Calculated properties

## AlPd5Se2 (#139)
r2SCAN meta-GGA results
bulk modulus K: 40 GPa

## praseodymium oxysulfide (#164)
r2SCAN meta-GGA results
bulk modulus K: 112 GPa

## InSn2I5 (I4/mcm)
r2SCAN+rVV10 results
bulk modulus K: 16 GPa

## InY5Se4 (#87)
r2SCAN+rVV10 results
bulk modulus K: 75 GPa